Calculated properties

* Cu2HgSiSeS2Te in Cm, No. 8, -1.5% uniaxial strain along [100]: PBEsol (remark: without LO-TO splitting) highest zone-center phonon frequency 444 cm⁻¹